According to DFT-HSE06, Ga3 Ti1 W2 (Cmmm, orthorhombic) has a calculated E$_g$ of 0.00 eV.

At the PET-MAD-S 1.6 (machine-learned potential) level, Au4 Ga3 Zr2 (C2/m, monoclinic) shows a lowest optical-branch frequency at the BZ center (negative for an imaginary mode) of 34.09 1/cm.